Simulation summary

According to r2SCAN+rVV10, Sr3Te2S (10-11) (No. 164) (terminated by a half-occupied layer of Sr, with Te, Sr and S beneath, from the bulk band edges) has an electron affinity of 2.19 eV.
At the CCSD(T) embedded in RPA+ level, P migration by the interstitial mechanism in AlN (wurtzite, charge -1) (remark: this method missed its lab check) shows a migration barrier (in all three dimensions) of 1.49 eV.
According to r²SCAN, PrNi4B (10-10) (No. 191) (NiB-terminated, with 4 Ni beneath) has a work function of 5.16 eV.
According to r2SCAN with HSE06 band edges, Sm on Pb's site in Li8PbO6 (R-3) (remark: further charges may be stable) has a unpaired electrons outside 4f shells (charge 0) of 1 and a unpaired electrons outside 4f shells (charge -1) of 0.00.
At the r2SCAN with HSE06 band edges level, S on F's site in LiAuF4 (C2/c) (site 8f at 0.11 0.1 0.68) shows a unpaired electrons (charge +2) of 1, a unpaired electrons (charge +1) of 0.00, a unpaired electrons (charge 0) of 1 and a unpaired electrons (charge -1) of 0.00.
At the r2SCAN+rVV10 with HSE06 band edges level, a Ca_Ga center in calcium selenogallate (No. 97) (remark: further charges may be stable) shows a unpaired electrons (charge +3) of 0.00, a unpaired electrons (charge +1) of 0.00, a unpaired electrons (charge 0) of 1 and a unpaired electrons (charge -1) of 0.00.
According to r2SCAN+rVV10, C4H6FKN2O6S (No. 2) has an exfoliation energy of 24.2 meV/Å², an exfoliation energy of 30 meV/atom, a layer ionisation energy of 6.47 eV and a layer electron affinity of 1.77 eV.
At the r2SCAN with HSE06 band edges level, a V_Sr center in STO (No. 99) (in the growth regime where the defect forms most readily) (remark: By its imaginary polar vibration the perfect crystal would distort at 0 K, and these numbers are for the undistorted form) shows a formation energy with Fermi level at valence band top (charge +2) of 2.77 eV, a formation energy with Fermi level at valence band top (charge +1) of 3.16 eV and a formation energy with Fermi level at valence band top (charge -2) of 4.44 eV.
According to r²SCAN, a dilute Co solute in Ru4Al3B2 (P4/mmm) (remark: it replaces Ru) has a heat of solution at saturation of 0.00 eV and a change of volume of -4.1 Å³ per solute atom.
According to r2SCAN with HSE06 band edges, a Dy_Zn center in defect spinel Zn2Ti3O8 (in the growth regime where the defect forms most readily) (remark: further charges may be stable) has a formation energy with Fermi level at valence band top (charge +1) of -2.24 eV and a formation energy with Fermi level at valence band top (charge 0) of 1.96 eV.
According to r²SCAN, HfZrN (10-10) (No. 156) (terminated by a half-occupied layer of Zr, with N beneath) has a work function of 3.74 eV.
At the r²SCAN level, YCoSn (001) (No. 62) (Y-terminated, with Sn beneath) shows a tensile surface stress averaged over directions of 0.8 N/m.
At the r²SCAN level, hole self-trapping in AlV3O9 (No. 15) shows a trapping energy of 0.43 eV, a level above valence band of 1.08 eV, a distortion energy of 0.65 eV and a hopping barrier of 0.17 eV.
At the r2SCAN+rVV10 with HSE06 band edges level, a V_Mg center in ordered MgBr0.5Cl1.5 (No. 166) (3a (0, 0, 0)) shows a zero phonon line (electron capture at charge -1) of 3.96 eV, a relaxation energy (electron capture at charge -1) of 1.60 eV, a mean phonon energy (electron capture at charge -1) of 30 meV, a lower bound on the Huang Rhys factor (electron capture at charge -1) of 52.9, a classical barrier to nonradiative capture (electron capture at charge -1) of 0.88 eV and an emission peak if radiative (electron capture at charge -1) of 2.37 eV.
At the r²SCAN level, C15 GdRh2 (100) (terminated by a half-occupied layer of Rh, with Gd beneath) shows a tensile surface stress averaged over directions of 2.1 N/m.
According to r2SCAN with HSE06 band edges, a Ni_Zn center in ordered Cd0.5Zn0.5S (No. 115) has an emission width at 300 K (electron capture at charge +1) of 0.33 eV.
According to r²SCAN, Ba(NH3)(BH4)2 (100) (No. 62) (terminated by 2 H (out of H2B), with B (out of H2B) and H beneath) has a surface energy of 0.16 J/m2.
At the r²SCAN level, ordered Hf0.75Ti0.25Si (012) (No. 6) (terminated by 2 Si, with 2 Hf beneath) shows a work function of 4.19 eV.
According to r2SCAN with HSE06 band edges, a V_Te center in LaAgOTe (No. 129) (in the growth regime where the defect forms most readily) has a formation energy with Fermi level in mid gap of 1.86 eV.
According to r²SCAN, LuFe2Si2 (101) (No. 139) (Lu-terminated, with Fe beneath and, on the other side, Fe-terminated, with Si beneath) has a mean surface energy of 2.06 J/m² and a mean tensile surface stress averaged over directions of -0.3 N/m.
At the r²SCAN level, MnPd5S (101) (No. 123) (terminated by a half-occupied layer of Pd, with Pd and Pd beneath) shows an outer atoms move out from slab middle (Pd) of -0.25 Å.
At the r2SCAN+rVV10 level, the (01-12) surface of Ag2PtF6 (R-3) (ending in F over Ag) shows a surface energy of 0.40 J/m2.
At the r2SCAN+rVV10 level, Y2CBr2 (No. 166) shows a layer thickness between outermost nuclei of 6.51 Å, a layer strain when freed of 0.0 %, a layer spacing in the crystal of 9.70 Å and a shortest contact between layers of 3.86 Å.
At the r²SCAN level, the (001) surface of K2PdS8O26 (P-1) (ending in O over O and K, from the bulk band edges) shows an electron affinity of 4.81 eV.